HSE06 + SOC gives Cd5TeS4 [I-4m2] a undoped Seebeck coefficient (600 K) of -635 μV/K.
r2SCAN + SOC predicts that CuY3GeS7 [P6_3] has a undoped Seebeck coefficient (a, 900 K) of -192 μV/K and a undoped Seebeck coefficient (c, 900 K) of -1154 μV/K.